First-principles data

PBEsol on rescaled r2SCAN geometries predicts that a phosphorus interstitial in tantalum nitride in #189 (P takes a site of N and pushes that atom out, under 1 bar each of PH3 and H2, if no compound forms) (remark: not checked against measurements; the small cell strains the interstitial, raising its energy) has a common logarithm of the equilibrium P-to-host atom ratio in solid solution at 100 °C of -61.1, a common logarithm of the equilibrium P-to-host atom ratio in solid solution at 400 °C of -33.6 and a common logarithm of the equilibrium P-to-host atom ratio in solid solution at 800 °C of -20.7. r2SCAN+rVV10 on rescaled r2SCAN geometries predicts that P bound to a monovacancy in platinum in #225 (vacancies in equilibrium, under 1 bar of P2, if no compound forms) (remark: not checked against measurements; run without spin, though r2SCAN would give the crystal moments; beyond the dilute limit, so only a formal value) has a common logarithm of the equilibrium P-to-host atom ratio in solid solution at 100 °C of 10.9, a common logarithm of the equilibrium P-to-host atom ratio in solid solution at 400 °C of 4.6 and a common logarithm of the equilibrium P-to-host atom ratio in solid solution at 800 °C of 1.7. r2SCAN+rVV10 on rescaled r2SCAN geometries predicts that a phosphorus interstitial in cobalt disilicide in #225 (P takes a site of Co and pushes that atom out, under 1 bar of P2, if no compound forms) (remark: not checked against measurements) has a common logarithm of the equilibrium P-to-host atom ratio in solid solution at 100 °C of -4.9, a common logarithm of the equilibrium P-to-host atom ratio in solid solution at 400 °C of -4.6 and a common logarithm of the equilibrium P-to-host atom ratio in solid solution at 800 °C of -4.5. PBEsol on rescaled r2SCAN geometries gives a phosphorus interstitial in iridium oxide in #136 (under 1 bar each of PH3 and H2, if no compound forms) (remark: not checked against measurements) a common logarithm of the equilibrium P-to-host atom ratio in solid solution at 100 °C of -30.8, a common logarithm of the equilibrium P-to-host atom ratio in solid solution at 400 °C of -17.0 and a common logarithm of the equilibrium P-to-host atom ratio in solid solution at 800 °C of -10.5. PBEsol on rescaled r2SCAN geometries predicts that a phosphorus interstitial in titanium trialuminide in #139 (under 1 bar of P2, if no compound forms) (remark: not checked against measurements) has a common logarithm of the equilibrium P-to-host atom ratio in solid solution at 100 °C of -8.5, a common logarithm of the equilibrium P-to-host atom ratio in solid solution at 400 °C of -6.9 and a common logarithm of the equilibrium P-to-host atom ratio in solid solution at 800 °C of -6.1. r2SCAN+rVV10 on rescaled r2SCAN geometries predicts that interstitial P in Ru2Al3 in I4/mmm (under 1 bar of P2, if no compound forms) (remark: not checked against measurements) has a common logarithm of the equilibrium P-to-host atom ratio in solid solution at 100 °C of -26.4, a common logarithm of the equilibrium P-to-host atom ratio in solid solution at 400 °C of -17.1 and a common logarithm of the equilibrium P-to-host atom ratio in solid solution at 800 °C of -12.7. PBEsol on rescaled r2SCAN geometries predicts that a phosphorus interstitial in tantalum carbide in #225 (P takes a site of C and pushes that atom out, under 1 bar each of PH3 and H2, if no compound forms) (remark: not checked against measurements; the small cell strains the interstitial, raising its energy) has a common logarithm of the equilibrium P-to-host atom ratio in solid solution at 100 °C of -91.0, a common logarithm of the equilibrium P-to-host atom ratio in solid solution at 400 °C of -49.8 and a common logarithm of the equilibrium P-to-host atom ratio in solid solution at 800 °C of -30.5.